Simulation summary

Crystal  Symmetry  Case  Method  Density of states within about 0.4 eV of the Fermi level [states/eV per atom]
Ti₈C₄O₃  #12  neutral V_C (site 3 of 3), 30 atoms/cell  HSE06 hybrid DFT  0.360